compound; symmetry; system; method; remark; result
Na2SrOsCl8; P2/m, no. 10; -; r2SCAN+rVV10; -; "osmium electric field gradient (Vzz) 30.4 ×10²¹ V/m²; η of the EFG at Os 0.06; magnitude of CQ(Os) 631 MHz; highest nuclear quadrupole resonance frequency of osmium 316 MHz"
Th3Au4; R-3, no. 148; -; r²SCAN; -; η of the EFG at Th 0.10
rhombohedral perovskite LaAlO3; -; v_O-Mg_Al complex; HSE06; a level of Mg_Al–v_O may be missing; "(+1/+2) thermodynamic transition level above the valence band edge 0.13 eV; (+1/+2) thermodynamic transition level below the conduction band edge 5.33 eV; (0/+1) thermodynamic transition level above the valence band edge 3.65 eV; (0/+1) thermodynamic transition level below the conduction band edge 1.82 eV; (-1/0) thermodynamic transition level above the valence band edge 4.14 eV; (-1/0) thermodynamic transition level below the conduction band edge 1.33 eV"
Ca3CuAu; C2/m, no. 12; -; r²SCAN; -; "magnitude of CQ(Au) 185 MHz; highest nuclear quadrupole resonance frequency of gold 93.2 MHz"
BaIr2Ga2; I4/mmm, no. 139; 193Ir Mössbauer resonance; r²SCAN; -; "electric quadrupole splitting at the iridium nucleus 3.82 mm/s; iridium electric field gradient (Vzz) 24.8 ×10²¹ V/m²; η of the EFG at Ir 0.00"
CaBi2O4; C2/c, no. 15; point defect Bi_i; HSE06; further charges may be stable; "(+3/+4) thermodynamic transition level above the valence band edge 0.29 eV; (+3/+4) thermodynamic transition level below the conduction band edge 3.38 eV; (+1/+3) thermodynamic transition level above the valence band edge 2.28 eV; (+1/+3) thermodynamic transition level below the conduction band edge 1.39 eV; (-1/+1) thermodynamic transition level above the valence band edge 2.37 eV; (-1/+1) thermodynamic transition level below the conduction band edge 1.30 eV"
V5Ru2Rh; I4/mmm, no. 139; -; r²SCAN; -; "spin wave stiffness D 1300 meV Å²; exchange stiffness constant 9.2 pJ/m"
zinc-blende CdS; F-43m; interstitial Cr; DD-RSH-CAM; further charges may be stable; "E_ZPL (hole capture, initial charge +1) 1.77 eV; lattice relaxation energy for hole capture by the +1 charge state 0.56 eV; average phonon energy ⟨ħω⟩ for hole trapping at a defect of charge +1 31 meV; peak emission energy Eem for hole capture at charge +1 (if radiative) 1.20 eV; full width at half maximum of the emission band at room temperature for hole capture at charge +1 0.42 eV"
Sc2VFe3; P63/mmc, no. 194; -; r2SCAN + spin-orbit coupling; -; "MAE per unit volume 0.14 MJ/m³; magnetocrystalline energy 0.020 meV per magnetic atom; anisotropy field 1.1 T; hardness parameter κ 1.26; theoretical maximum energy product 22 kJ/m³"
ScCrTaO6; P42nm; -; r2SCAN + spin-orbit coupling; -; "MAE per unit volume 0.028 MJ/m³; magnetocrystalline energy 0.017 meV per magnetic atom"
LaSb5O12 (10-14) (R-3m)/niobium iron antimonide (110) (F-43m); -; -; r2SCAN+rVV10; -; interface dipole (ID) 1.17 eV
IrPdGa2; P4/mmm; 193Ir Mössbauer spectrum; r²SCAN; -; "electric quadrupole splitting at the iridium nucleus 1.73 mm/s; iridium electric field gradient (Vzz) 11.2 ×10²¹ V/m²; η of the EFG at Ir 0.00"
MgCo2Ga3; Cmcm, no. 63; -; r2SCAN + spin-orbit coupling; -; "MAE per unit volume 0.088 MJ/m³; magnetocrystalline energy 0.025 meV per magnetic atom"
Ti4O7; P-1, no. 2; -; HSEsol; -; site-resolved spin magnetic moment of Ti 0.63 Bohr magnetons
ZrCl; P-3m1, no. 164; -; r²SCAN; -; "T_ord (mean field) 18 K; θCW 18 K"
MgGa2SiN4; I-42m, no. 121; vanadium-on-Mg substitution, at the allowed chemical potentials that minimize its formation energy; r2SCAN with HSE06 band edges; -; formation energy for EF in the middle of the band gap 0.66 eV